optPBE-vdW predicts that a neutral Zn-on-Ti antisite defect (ZnTi) (site 3 of 3) in Ti₅Ir₆Zn (space group C2/m) (24-atom supercell) has a DOS within ~0.4 eV of EF of 0.576 states/eV per atom. DFT (LDA) predicts that La₂IrPt₃Ga₄ (space group C222) has a DOS within ~0.4 eV of EF of 0.580 states/eV per atom. DFT-r2SCAN predicts that a neutral Ag-site vacancy (VAg) (site 1 of 2) in Ag₂SnAsSe₄ (space group P1) (32-atom supercell) (remark: doubtful: the cells may differ in a second way, such as a distortion that only some of them made, so their differences needn't come from the stated change) has a DOS within ~0.4 eV of EF of 0.275 states/eV per atom. DFT-HSE06 predicts that CaY2HfP4 (space group P2/m) has a DOS within ~0.4 eV of EF of 0.091 states/eV per atom. r2SCAN+rVV10 gives a neutral S-site vacancy (VS) in Sc₄PS₄ (space group I4/m) (36-atom supercell) a DOS within ~0.4 eV of EF of 0.328 states/eV per atom. r2SCAN+D3(BJ) predicts that a substitutional B impurity at the N site (BN) (site 1 of 2) in Y₅ZrN₆ (space group C2/m) (site fraction 1/18) has a DOS within ~0.4 eV of EF of 0.124 states/eV per atom. BEEF-vdW predicts that Sn substituting for In in Zr2InN (space group P63/mmc) (1 in 8) has a DOS within ~0.4 eV of EF of 0.413 states/eV per atom. BEEF-vdW gives a substitutional Au impurity at the Cu site (AuCu) (site 2 of 3) in Ca₂MgCu₄Ga₃ (space group C222) (site fraction 1/12) a DOS within ~0.4 eV of EF of 0.485 states/eV per atom. DFT-PBEsol gives a substitutional Ge impurity at the Si site (GeSi) in CaMnFeSi₂ (space group I4̄m2) (Ge doping level: 25%) a DOS within ~0.4 eV of EF of 0.630 states/eV per atom, an electron spin polarization in an energy window around EF of -30.39 %, a net spin magnetic moment per cell of 6.092 μ_B and a maximum spin magnetic moment on a single atom of 2.012 μ_B. optB86b-vdW predicts that a substitutional Ti impurity at the Hf site (TiHf) in HfCoAl₂ (space group P4/mmm) (site fraction 1/8) has a DOS within ~0.4 eV of EF of 0.681 states/eV per atom, an electron spin polarization in an energy window around EF of -2.26 % and a maximum spin magnetic moment on a single atom of 0.377 μ_B. DFT-PBEsol predicts that a neutral Zn-on-Al antisite defect (ZnAl) in Zn₃Al (space group P4/mmm) (32-atom supercell) has a DOS within ~0.4 eV of EF of 0.294 states/eV per atom. DFT-PBEsol predicts that Zr6B2CS3 (space group C2/m) has a DOS within ~0.4 eV of EF of 0.339 states/eV per atom, a shear modulus (VRH average) of 104.4 GPa, an E_VRH of 256.3 GPa, a Hill-averaged Poisson ratio of 0.228, a polycrystalline longitudinal sound velocity of 7.030 km s⁻¹ and a transverse wave speed cT in a polycrystalline solid of 4.175 km s⁻¹. SCAN+rVV10 gives a substitutional Au impurity at the Nb site (AuNb) in 2H-niobium disulfide (site fraction 1/8) (remark: doubtful: the cells may differ in a second way, such as a distortion that only some of them made, so their differences needn't come from the stated change) a DOS within ~0.4 eV of EF of 0.424 states/eV per atom. BEEF-vdW gives CoCuO₃ (space group R3̄) a DOS within ~0.4 eV of EF of 0.839 states/eV per atom. AM05 gives Au₆Si (space group P4/mmm) a DOS within ~0.4 eV of EF of 0.322 states/eV per atom. r2SCAN+D3(BJ)+SOC predicts that a neutral Pd-on-Au antisite defect (PdAu) in Pd₉Au₂Zn (space group P4/mmm) (24-atom supercell) has a DOS within ~0.4 eV of EF of 1.113 states/eV per atom.